Simulation summary

With rev-vdW-DF2//r2SCAN+rVV10, we obtain for the reaction In(Me2amd)* + F* + H(Me2amd)(g) → In(Me2amd)2* + HF(g) (Me2amd = N,N'-dimethylacetamidinate) at a top In atom (originally bonded to 3 O and 3 F) on In2O3(111) (bixbyite, Ia-3, fluorinated surface, 3.4 F/nm²) (1.78 nm² cell) (remark: not checked against measurements; a state may be metastable) a reaction energy of the ligand's uptake of 0.66 eV. With DFT-r2SCAN, we obtain for an O atom (bonded to 2 In and 2 Zn; 3.20 Å from the defect) at an O vacancy holding two H (charge 0; as two H on metals; the missing O was bonded to 3 In and 1 Zn; nearest metals In at 2.0 Å, In at 2.5 Å, Zn at 2.5 Å, In at 2.7 Å and In at 2.8 Å) in amorphous multicomponent oxide with In, Ga and Zn cations in a mole ratio of 5:1:3 (remark: not checked against measurements; a learned potential made the glass; includes a lasting rearrangement of the glass; with the core hole its sign may differ) an initial-state O 1s binding-energy shift (relative to its element's mean in the defect-free film) of -0.03 eV and an initial-state O 1s binding-energy shift (relative to the same atom without the defect) of 0.28 eV.